Calculated properties

When Ar migration by the interstitial mechanism in monoclinic HfO2 (space group P21/c) (path: the lowest for long-range travel within one plane, charge 0) is calculated with HSE06 hybrid DFT (remark: not checked against measurements), the diffusion barrier is 2.53 eV, the migration volume (positive if pressure raises the barrier) is 9.6 Å³, the slope of migration energy vs. tensile biaxial strain in the (001) plane is -226 meV/% and the strain derivative of the migration barrier for uniaxial stress along [100] (tensile strain positive) is -82 meV/%.

We ran r2SCAN meta-GGA on diffusion of interstitial bromine in Ge (path: the lowest for long-range travel, charge +1) and found that its diffusion barrier is 1.51 eV.